First-principles data

crystal	case	theory	remark	I-Si bond length within the adsorbate [Å]	Si-H bond length within the adsorbate [Å]
SiH2I2 adsorbed on Si-terminated NiSi2(111) precovered with 1.7 PF3 per nm²	1.15 nm² cell	rev-vdW-DF2	an adsorbed state may be short-lived	2.46	1.49